Calculated properties

Hg3SiO5 [P4/nmm] was studied in mBJ, where its calculated Eg (direct) equals 0.833 eV.
ordered Rb₀.₅Li₀.₅TaO₃ [Amm2] was studied in PBE, where its mass density equals 6.969 g cm⁻³, its average nearest-neighbor distance ⟨dNN⟩ equals 2.023 Å, its lattice parameter a equals 7.974 Å, its lattice constant b equals 5.677 Å, its c-axis lattice parameter equals 5.793 Å and its mean Rb-site bond distance (CN = 12) equals 2.897 Å.
Within PBE, Ca₃P₄ [Fdd2] is found to have a polycrystalline transverse sound velocity of 3.478 km s⁻¹ and an elastic-constant Debye temperature TD of 405.4 K.
Within r²SCAN, Ba₃ZrTi₂O₉ [P4/mmm] is found to have a lattice parameter a of 4.084 Å, a c-axis lattice parameter of 12.15 Å, a mass density of 6.085 g cm⁻³, an average nearest-neighbor distance ⟨dNN⟩ of 2.171 Å, a smallest first-neighbour distance of zirconium of 2.042 Å and a d_max from Zr to its first coordination shell of 2.152 Å.
Within vdW-DF2, Mg₂ScTa [Pmm2] (-1% biaxial strain parallel to (001)) is found to have a mean density of states in a window of roughly ±0.2 eV centred on EF of 0.959 states/eV per atom.
Au₂In [P6₃/mmc] (under an applied pressure of 10 GPa) was studied in r²SCAN, where its mean density of states in a window of roughly ±0.2 eV centred on EF equals 0.209 states/eV per atom.
Within HSEsol, Na₂TaBiO₆ [Fm3̄m] (under an applied pressure of 12 GPa) is found to have a calculated Eg (direct) of 3.302 eV.
Within revTPSS, SrFeCO₂ [P4/mmm] (uniaxial strain ∥ [001]: -4.5%) is found to have a net magnetization of 0.33 μB/atom.
Within PET-OMAD-S (machine-learned potential), W₂MoO₉ [Cmmm] (+2% biaxial strain parallel to (010)) is found to have a strain energy of 16.68 meV/atom and a ⟨σ∥⟩ (tension positive) of 8.587 GPa.
Within r²SCAN, Ti2CrMoAl12 [P4/mmm] is found to have a mean density of states in a window of roughly ±0.4 eV centred on EF of 0.309 states/eV per atom, a spin polarization around the Fermi energy of -12.19 % and a largest local magnetic moment (spin contribution) of 2.682 Bohr magnetons.
Within PBEsol, K₂CoI₄ [P2₁/m] is found to have a lattice parameter a of 7.534 Å, a lattice constant b of 7.912 Å, a c-axis lattice parameter of 9.682 Å, a mass density of 3.919 g cm⁻³, an average nearest-neighbor distance ⟨dNN⟩ of 2.815 Å and a conventional unit-cell parameter β of 108.8 deg.
ordered In₀.₇₅Ga₀.₂₅Te₀.₃₇₅Se₀.₆₂₅ [Pm] (+1% biaxial strain parallel to (001)) was studied in MACE-MPA-0+D3(BJ) (machine-learned potential), where its mean atomic volume equals 30.9 Å³ per atom.
Within MACE-MPA-0 (machine-learned potential), HfZr2S6 [I4/mmm] (remark: without LO-TO splitting) is found to have a highest phonon wavenumber at q = 0 (without LO–TO splitting) of 280 1/cm.
Within PBE, Li4Br3Cl [Pm-3m] (+1.12% shear strain between [001] and [110]) (remark: doubtful) is found to have a hole effective mass (harmonic mean over directions) of 1.011 m_0.
Na4Au2SbAs [Amm2] (-1.5% biaxial strain in the (100) plane) was studied in PBEsol, where its calculated Eg (direct) equals 0.265 eV.
Cu₆SeS₅ [Cm] (-1.6% biaxial strain parallel to (010)) was studied in PBEsol (remark: doubtful), where its ⟨σ∥⟩ (tension positive) equals -2.254 GPa.
Within PET-OMAD-S (machine-learned potential), Al5P2As2Sb [I-4m2] (remark: without LO-TO splitting) is found to have a highest phonon wavenumber at q = 0 (without LO–TO splitting) of 418 1/cm.
Na₉Sn₄ [Cmcm] was studied in r2SCAN+rVV10, where its E_form equals -0.25 eV atom⁻¹.
Within PBEsol, Sc2TiSiO7 [Cm] (+0.5% uniaxial strain along [100]) is found to have a mean atomic volume of 12.2 Å³ per atom.
Ba2Sr2Sn3Si5 [Cm] was studied in PBE, where its E_form equals -0.36 eV atom⁻¹.
Within LDA, MgCuO2 [P3m1] (P3m1 order with 38% unlike pairs) is found to have a mean density of states in a window of roughly ±0.4 eV centred on EF of 0.538 states/eV per atom and a largest local magnetic moment (spin contribution) of 0.039 Bohr magnetons.
Within PET-MAD-S 1.6+D3(BJ) (machine-learned potential), ferroelectric LiNbO₃ [R3c] (+2.4% [0001] uniaxial strain, lateral dimensions fixed) is found to have a strain energy of 4.314 meV/atom and a tension-positive uniaxial stress of 5.397 GPa.
LaScAl₂O₆ [I4̄2m] (under an applied pressure of 1.5 GPa) was studied in PBE, where its mean atomic volume equals 10.3 Å³ per atom.
Within rVV10, NbW5 [Cmmm] (remark: doubtful: it includes the strain energy of another functional's geometry) is found to have an E_form of 0.01 eV atom⁻¹.